First-principles data

r2SCAN+U+rVV10 gives rhombohedral MgNiF$_{6}$ (space group R-3) a shear modulus of 42 GPa and a Young's modulus of 100 GPa.
r2SCAN+U predicts that triclinic MgMn$_{2}$(PO$_{4}$)$_{2}$F$_{2}$ (space group P-1) has a shear modulus of 58 GPa and a Young's modulus of 144 GPa.